1. Zn interstitial in a-Al$_2$O$_3$, in charge state +2, E$_F$ = (E$_{VBM}$ + E$_{CBM}$)/2, averaged over the most favourable site per cell: HSE06 on r2SCAN geometries (remark: not checked against measurements; a learned potential made the glass) solution energy relative to a free Zn atom -1.08 eV
2. vanadium(III) nitride (space group P$\bar{6}$m2, #187), substitutional ruthenium impurity at the nitrogen site (Ru$_\text{N}$), Δμ$_i$ ≤ 0 and vacancy E$_f$ ≥ 0 as the only bounds on the rich limits, no limits from other compounds: PBEsol on r2SCAN geometries (remark: not checked against measurements) solution energy of Ru under V-rich conditions, relative to bulk Ru 7.24 eV, solution energy of Ru under N-rich conditions, relative to bulk Ru 10.00 eV
3. TiSi2 (space group Fddd), B trapped at a vacancy of Ti, B next to 4 Si and 2 Ti, including the vacancy's formation, B taken from B2H6 with release of H2, removed Ti referred to the pure element: DFT (r2SCAN) (remark: not checked against measurements) solution energy without ZPE correction 4.58 eV, E$_{sol}$ (with ZPE) 4.25 eV
4. a-Al$_2$SiO$_5$, one N2 molecule, energetically preferred site in one glass model, centered 2.48 Å from the nearest atom of the unperturbed network, closest approach N–O at 2.48 Å: r2SCAN on r2SCAN+rVV10 geometries (remark: not checked against measurements; a learned potential made the glass) E$_{sol}$ (vs. free gas, < 0 if bound) 1.11 eV
5. iridium monosilicide (space group Pnma, #62), N bound to the Si vacancy, N next to 4 Ir, host Ir displaced off the lattice sites, including the vacancy's formation, N taken from N2 gas, removed Si referred to the pure element: RPBE on rescaled r2SCAN geometries (remark: not checked against measurements) solution energy without ZPE correction 4.41 eV, E$_{sol}$ incl. r2SCAN ZPE 4.44 eV
6. titanium aluminum nitride (Ti$_2$AlN) (space group P6$_3$/mmc, #194), substitutional ruthenium impurity at the titanium site (Ru$_\text{Ti}$): RPBE on r2SCAN geometries (remark: not checked against measurements) defect formation energy of dissolved Ru, chemical potentials fixed by bulk Ru and bulk Ti 2.09 eV
7. divanadium nitride (space group P$\bar{3}$1m, #162), substitutional aluminum impurity at the vanadium site (Al$_\text{V}$), Δμ$_i$ ≤ 0 and vacancy E$_f$ ≥ 0 as the only bounds on the rich limits, no limits from other compounds: RPBE on r2SCAN geometries (remark: not checked against measurements) solution energy of Al under V-rich conditions, relative to bulk Al 1.21 eV, solution energy of Al under N-rich conditions, relative to bulk Al -0.06 eV
8. cobalt monosilicide (space group P2$_1$3, #198), O bound to the Si vacancy, 1 Si and 3 Co around the O atom, energy to form the vacancy counted, O$_2$ gas as the O source, removed Si placed in a pure Si reservoir: DFT (r2SCAN) (remark: not checked against measurements) solution energy without ZPE correction 1.88 eV, E$_{sol}$ (with ZPE) 1.92 eV
9. amorphous Al3O3N, one Ar atom, at one cell's lowest site, centred 2.14 Å from the nearest atom of the undisturbed glass, closest contact Ar to O 2.50 Å: rev-vdW-DF2 on r2SCAN+rVV10 geometries (remark: not checked against measurements; a learned potential made the glass) E$_{sol}$ (vs. free gas, < 0 if bound) 2.07 eV
10. excess Ga atom dissolved in P-doped SiO2 glass with P:Si of 1:8, defect charge 0, energetically preferred site of each cell, arithmetic mean over cells: r2SCAN+rVV10 on r2SCAN geometries (remark: not checked against measurements; the glass is a bond-switching model) heat of solution relative to bulk Ga 2.06 eV, solution energy relative to a free Ga atom -0.97 eV
11. amorphous hydrogenated silicon carbonitride (a-SiCN:H) containing 39 at.% hydrogen (Si$_{36}$N$_{22}$C$_{28}$H$_{54}$ model), one HCl molecule, energetically preferred site in one glass model, centered 2.7 Å from the nearest atom of the unperturbed network, closest approach H–N at 1.66 Å: rev-vdW-DF2 on r2SCAN+rVV10 geometries (remark: not checked against measurements; the glass is a bond-switching model; for the intact gas, which may also react with the glass) E$_{sol}$ (vs. free gas, < 0 if bound) -0.60 eV
12. ZrN (space group Fm-3m), W on Zr's site, rich limits set by the pure elements or spontaneous vacancies, ignoring other compounds: DFT (r2SCAN) (remark: not checked against measurements) solution energy of W under Zr-rich conditions, relative to bulk W 3.66 eV, solution energy of W under N-rich conditions, relative to bulk W 1.45 eV
13. isolated Ga atom dissolved in bond-switching-generated amorphous SiO$_2$ of standard density, in charge state +2, E$_F$ = (E$_{VBM}$ + E$_{CBM}$)/2, averaged over the most favourable site per cell: r2SCAN+rVV10 on r2SCAN geometries (remark: not checked against measurements; the glass is a bond-switching model) heat of solution relative to bulk Ga 3.82 eV, solution energy relative to a free Ga atom 0.79 eV
14. borophosphosilicate glass (Si$_{28}$B$_6$P$_4$O$_{75}$, B:P:Si = 3:2:14), one CO molecule, energetically preferred site in one glass model, centered 2.86 Å from the nearest atom of the unperturbed network, closest approach C–O at 2.87 Å: PBE0-D3(BJ) on r2SCAN+rVV10 geometries (remark: not checked against measurements; the glass is a bond-switching model) E$_{sol}$ (vs. free gas, < 0 if bound) -0.24 eV
15. a-Ta$_2$O$_5$, one N2 molecule, energetically preferred site in one glass model, centered 2.29 Å from the nearest atom of the unperturbed network, closest approach N–O at 2.47 Å: rev-vdW-DF2 on r2SCAN+rVV10 geometries (remark: not checked against measurements; a learned potential made the glass) E$_{sol}$ (vs. free gas, < 0 if bound) 0.83 eV
16. Na interstitial in a-MgAl$_2$O$_4$, in charge state +1, E$_F$ = (E$_{VBM}$ + E$_{CBM}$)/2, averaged over the most favourable site per cell: DD-PBE0 on r2SCAN geometries (remark: not checked against measurements; a learned potential made the glass) solution energy relative to a free Na atom -2.92 eV